1. rutile SnO2 [P42/mnm], Cr on Sn's site: the study of a defect (r2SCAN, against HSE06's band edges) defect formation energy at mid-gap under the most favorable growth conditions 0.76 eV
2. α-magnesium sesquicarbide, Na at an interstitial site: the study of a defect (r2SCAN, against HSE06's band edges) defect formation energy at mid-gap under the most favorable growth conditions 1.27 eV, formation energy of the interstitial with the Fermi level at midgap, referenced to the pure element 1.18 eV
3. AuO (gold oxide) [C2/m], Mg at an interstitial site: the study of a defect (r2SCAN+rVV10, against HSE06's band edges) defect formation energy at mid-gap under the most favorable growth conditions 2.52 eV, formation energy of the interstitial with the Fermi level at midgap, referenced to the pure element -3.38 eV
4. In7GaP8 (indium gallium phosphide) [F-43m], Li at an interstitial site: the study of a defect (r2SCAN+rVV10, against HSE06's band edges) defect formation energy at mid-gap under the most favorable growth conditions 0.02 eV, formation energy of the interstitial with the Fermi level at midgap, referenced to the pure element -0.91 eV
5. β-indium monoselenide, Ni at an interstitial site: the study of a defect (r2SCAN+rVV10, against HSE06's band edges) defect formation energy at mid-gap under the most favorable growth conditions 1.14 eV, formation energy of the interstitial with the Fermi level at midgap, referenced to the pure element 1.14 eV
6. Sr2Ti3O8 [C2/m], Ni on Ti's site: the study of a defect (r2SCAN, against HSE06's band edges) defect formation energy at mid-gap under the most favorable growth conditions 1.05 eV, mid-gap defect formation energy minimised over sites and allowed chemical potentials 1.05 eV
7. Mg2Cd2TeSe3 [C2], Tl at the Cd position: the study of a defect (r2SCAN+rVV10, against HSE06's band edges) defect formation energy at mid-gap under the most favorable growth conditions 0.64 eV, mid-gap defect formation energy minimised over sites and allowed chemical potentials 0.64 eV
8. In4SbAs3 [P-43m], Na at an interstitial site: the study of a defect (r2SCAN+rVV10, against HSE06's band edges) defect formation energy at mid-gap under the most favorable growth conditions 0.05 eV, formation energy of the interstitial with the Fermi level at midgap, referenced to the pure element -0.70 eV